Simulation summary

α-gallium mononitride, vacancy–indium defect pair (Vac(Ga)–In(Ga)), charge -1, spin 1, about Cs symmetry, nucleus: Ga with 4 N at 1.92 to 1.95 Å, 1.92 Å from the atom with the most spin, mean of 2 alike by DD-PBE0 on HSE06 geometries (remark: the isotropic part lacks core polarization) => isotropic hf interaction constant a of ⁶⁹Ga -48.6 MHz, ⁶⁹Ga anisotropic hyperfine parameter b (A∥ = a + 2b) 0.45 MHz